| Formula | Method | Remark | Electronic reaction energy [eV] | Reaction free energy with each gas at 1 bar (200 °C) [eV] | Reaction free energy with each gas at 1 bar (300 °C) [eV] | Reaction free energy with each gas at 1 bar (400 °C) [eV] |
|---|---|---|---|---|---|---|
| reaction Ru(C2H5)Cp(CO)2(g) + 16 N2O(g) → Ru(s) + 9 CO2(g) + 5 H2(g) + 16 N2(g) | optB88-vdW//rev-vdW-DF2 | this method missed its lab check, putting depositions too far uphill | -38.06 | -48.10 | -49.86 | -51.67 |